formula, symmetry, theory, result
rhombohedral ZnMnCr2O6, R3, r2SCAN+U, spin splitting between the valence band edges 1.13 eV; E_CBM(opposite spin) − E_CBM 0.89 eV
orthorhombic FeCo, Cmmm, r2SCAN, Fe 3d orbital occupancy per atom 6.7; normalized first moment of the occupied Fe 3d projected density of states about EF -3.12 eV; Co 3d orbital occupancy per atom 7.7; normalized first moment of the occupied Co 3d projected density of states about EF -3.09 eV